Calculated properties

crystal  system  functional  remark  result
amorphous HfO2 with 6.7 × 10¹⁴ F atoms/cm²  reaction MoOCl4 → MoOCl3* + Cl* (with one of the surface's O pulled off it and onto the Mo in the product's settled form), 1.19 nm² supercell  r²SCAN+rVV10  this method missed its lab check on barriers; a lower path may exist; an unconfirmed saddle; one patch of a glass that a learned potential made; the slab has a lower form  activation barrier relative to the adsorbed state 0.95 eV; apparent activation energy relative to the separated reactants -0.72 eV
bare TiN(100)  reaction [C4H9S]* + Mo(CO)6 → [C4H9S]Mo(CO)5* + CO at a full inhibitor layer of butanethiol (bound by BuSH → C4H9S* + ½ H2; 5.6 per nm²), less one molecule per cell,, 1.78 nm² cell  rev-vdW-DF2//r²SCAN+rVV10  not checked against measurements; an unconfirmed saddle; the reference layer relaxed to a lower form  apparent activation energy relative to the separated reactants 2.55 eV; activation barrier relative to the adsorbed state 2.87 eV
bare W(110)  reaction Mo(PhEt)2 → C16H19Mo* + H* (by C-H scission; Mo(PhEt)2 = bis(ethylbenzene)molybdenum) at a full inhibitor layer of aniline (bound by aniline → C6H6N* + ½ H2; 2.7 per nm²), 1.48 nm² cell  rev-vdW-DF2//r²SCAN+rVV10  not checked against measurements; a structure isn't fully relaxed  apparent activation energy relative to the separated reactants 0.42 eV; E_TS(inhibited) − E_TS(uninhibited), each at its best site 3.67 eV; reaction energy from the separated reactants to the adsorbed products -0.54 eV
clean (110) surface of molybdenum  reaction MoO2Cl2 → MoO2Cl* + Cl* at a full inhibitor layer of CF3C2H4SH (bound by CF3C2H4SH → C3H4SF3* + ½ H2; 5.9 per nm²), less one molecule per cell,, 1.54 nm² supercell  rev-vdW-DF2//r²SCAN+rVV10  not checked against measurements; the reference layer relaxed to a lower form; the top may be a constrained point on the way into the layer; the top of the way in, as none of the reaction's own was located  apparent activation energy relative to the separated reactants 0.42 eV
a-SiO2 slab with 4.1 surface OH per nm²  reaction Mo(MeCp)(CO)2(NO) → Mo(MeCp)(CO)(NO)* + CO (Mo(MeCp)(CO)2(NO) = dicarbonyl(methylcyclopentadienyl)(nitrosyl)molybdenum) at a full inhibitor layer of acetic acid (bound by AcOH + OH* → C2H3O2* + H2O; 3.4 per nm²), surface cell area 1.45 nm², p = 10 Pa  transition-state theory on r²SCAN+rVV10  not checked against measurements; an unconfirmed saddle; one patch of a glass that a learned potential made; the separated products may be too high; the slab has a lower form; with estimated vibrations  log10 of the site-normalised net rate (s⁻¹) at 150 °C, parallel reactions not considered -17.9; log10 of the site-normalised net rate (s⁻¹) at 250 °C, parallel reactions not considered -14.9; log10 of the site-normalised net rate (s⁻¹) at 350 °C, parallel reactions not considered -12.8
bare Cu(111)  reaction HfCl4 → HfCl4* (between the inhibitors) at a full inhibitor layer of p-toluidine (bound by toluidine → C7H8N* + ½ H2; 4.0 per nm²), less one molecule per cell,, 1.48 nm² cell  r²SCAN+rVV10  not checked against measurements; the inhibitors move aside, over an unknown barrier; the top may be a constrained point on the way into the layer  apparent activation energy relative to the separated reactants -0.08 eV; activation barrier relative to the adsorbed state 0.47 eV
a-Al2O3 slab with 7.2 surface OH per nm²  MoO2Cl2 adsorbed on a full inhibitor layer of (dimethylamino)dimethyl(3,3,3-trifluoropropyl)silane (bound by SiMe2(C2H4CF3)(NMe2) + H* → SiC5H10F3* + C2H7N; 1.8 per nm²), less one molecule per cell,, surface cell area 1.11 nm², p = 10 Pa  transition-state theory on r²SCAN+rVV10  not checked against measurements; one patch of a glass that a learned potential made; the slab has a lower form; with estimated vibrations  base-10 logarithm of the equilibrium fractional coverage of the intact adsorbate at 400 °C, without reactions -2.3
clean (0001) surface of ruthenium  reaction HfCl4 → HfCl3* + Cl* at a full inhibitor layer of benzenethiol (bound by PhSH → C6H5S* + ½ H2; 1.9 per nm²), less one molecule per cell,, 1.57 nm² supercell  r²SCAN+rVV10  -  transition-state Bader charge of the reacting Hf atom 2.00 e; transition-state Bader charge of the reacting Cl atom -0.58 e